1. SnHfPb4Sb2O13 (Cm): GGA-PBEsol crystallographic density Dx 8.740 g/cc, mean distance to the closest neighbouring atom 2.076 angstrom, unit-cell parameter a 12.97 angstrom, lattice parameter b 7.521 angstrom, c lattice constant 7.509 angstrom, lattice angle β of the conventional cell 125.1 °